Simulation summary

Q: What does r²SCAN give for a thin (10-10)-oriented layer of CsVMo2O8 (slab thickness of about 15 Å)?
A: The electron affinity (EA) is 3.79 eV.

Q: What does DD-RSH-CAM give for K3Nb2BiO9 (space group P-3m1)?
A: The calculated largest energy gap near the Fermi level is 3.326 eV and the calculated energy separation between the highest filled and lowest empty states is 3.326 eV.